First-principles data

According to DFT (r2SCAN), a Hf atom (bonded to 5 O at 1.94 to 2.14 Å; 2.0 Å from the defect's centre; 3.2 Å into the monoclinic HfO2(010) from the electrode's outer plane) at an O vacancy (2.0 Å into the monoclinic HfO2(010) from the electrode's outer plane) in a stack of monoclinic HfO$_{2}$(010) sandwiched between TiN(001) electrodes with an excess of 3.7 O atoms/nm² (remark: one small model of the interface; includes a wider rearrangement of the stack; atoms move off their sites; the defect has rebonded away from its first site) has a ground-state Bader charge of Hf of 2.69 e and a number of electrons gained by the core-ionized atom in bands within ~1 eV of E$_{F}$ of 0.34.
According to transition-state theory on ωB97M-V//r²SCAN+rVV10, acetylacetone (enol) adsorbed on β-Si$_{3}$N$_{4}$(0001) with 6.0 OH/nm² and 6.0 NH/nm² (1.50 nm² cell) (remark: not checked against measurements; the slab has a lower form) has a molecular desorption activation energy from the local Arrhenius slope at 250 °C of 0.73 eV, a decadic logarithm of the molecular desorption rate constant in s⁻¹ at 150 °C of 8.4, a decadic logarithm of the molecular desorption rate constant in s⁻¹ at 250 °C of 10.1, a decadic logarithm of the molecular desorption rate constant in s⁻¹ at 350 °C of 11.2 and a decadic logarithm of the molecular desorption rate constant in s⁻¹ at 450 °C of 12.0.
At the r²SCAN molecular dynamics level, one impact of a neutral 5 eV Ar atom on (0001) face of graphite (incident at 60° from the normal, on a line that passes 1.80 Å from C at the top and 0.95 Å from C at the top, slab at 0 K, depths below the host's highest atom, negative above it) (remark: the total energy wasn't well conserved; one trajectory, not a mean) shows a change in potential energy ΔU at t = 1.3 fs of -0.03 eV, a change in potential energy ΔU at t = 15.6 fs of 0.00 eV, a change in potential energy ΔU at t = 28.6 fs of 0.16 eV, a change in potential energy ΔU at t = 41.6 fs of 0.52 eV, a change in potential energy ΔU at t = 54.6 fs of 0.85 eV and a change in potential energy ΔU at t = 57.2 fs of 0.89 eV.
According to HISS, interstitial H near the interface of amorphous SiO2 on amorphous InGaZnO4 (4.0 Å into the amorphous InGaZnO4 from interface 2, bonded to 1 O at charge +1, bonded to 1 Ga at charge -1) (remark: one site in one model; its depth differs with its charge; the same calculation in HSE06 missed its lab check) has an effective correlation energy U (negative for negative-U behavior), charge state 0 of -4.51 eV.
At the rev-vdW-DF2 level, an ordered monolayer of the thiol C4H10S (R-SH → RS* + ½ H2, R = butyl) on (111) face of bare silver (5.56 molecules per nm², 2 per cell) (remark: without the metal adatoms that real thiolates bind) shows a no. of gauche bonds in tails of 0 per cell, an average number of bonds between adsorbate and surface, N$_{b}$ of 3 per molecule and an avg. bond length, adsorbate S to substrate Ag of 2.64 angstrom.
According to r²SCAN+rVV10, the reaction Si3H8 → SiH(SiH3)2* + H* on amorphous Al2O3 with 7.2 OH per nm² (1.11 nm² cell) (remark: not checked against measurements; a product has no bond to the surface, and might desorb; one patch of a glass that a learned potential made; the slab has a lower form) has a reaction energy with the products still adsorbed and the surface annealed, referenced to the separated reactants of -0.22 eV.
At the B2GP-PLYP-D3(BJ)//ωB97X-D3(BJ) level, the gas-phase dissociative ionization e⁻ + Al(allyl)Me2 → AlMe2 + allyl⁺ + 2 e⁻ (remark: not checked against measurements) shows a reaction threshold energy from thermochemistry at 0 K of 10.86 eV.
At the r²SCAN+rVV10 level, H$_{2}$S on the clean SrO-terminated tetragonal SrTiO$_{3}$(001) surface (coverage 0.83 per nm², reacted: split into SH (on Sr) and H (on O), 1 S-H bond opened) (remark: not checked against measurements; the real surface's reconstruction is left out; other products may be lower) shows an adsorption energy with surface reaction, referenced to the gas-phase molecule (exothermic negative) of -1.95 eV.